- Np2Se5 (No. 137), Sb incorporated on the Se sublattice (4-fold site), dopant: Sb, 10%: DFT (PBEsol) (remark: doubtful) c-axis length 10.22 Å
- InSb2S4F, Ge substituting for Sb (5-fold site) in a sheet, 1 in 8: DFT (PBEsol) (remark: doubtful) electron affinity χ 5.19 eV